Simulation summary

We ran PET-MAD-S 1.6 (machine-learned potential) on GaLa₂Te in R3̄m, rhombohedral and found that its bulk modulus is 51 GPa. We ran PET-OMAD-S (machine-learned potential) on Zn₂GeTe₄ in I4̄2m, tetragonal and found that its bulk modulus is 30 GPa. We ran MACE-MPA-0 (machine-learned potential) on GaY₂CaO in P4/mmm, tetragonal and found that its bulk modulus is 74 GPa. When NbWCo9Cu in R3m is calculated with r2SCAN, the bulk modulus is 229 GPa. When Pt₇Rh₂ in Fmmm, orthorhombic is calculated with r2SCAN, the bulk modulus is 274 GPa. When Fr2HfF6 in P-3m1 is calculated with PET-MAD-S 1.6 (machine-learned potential), the bulk modulus is 19 GPa. When GaMgPt₄Y₂ in P3̄m1, trigonal is calculated with PET-OMat-S (machine-learned potential), the bulk modulus is 115 GPa. When NiErO₂ in R3̄m, rhombohedral is calculated with MACE-MPA-0 (machine-learned potential) (remark: not the ground state), the bulk modulus is 107 GPa.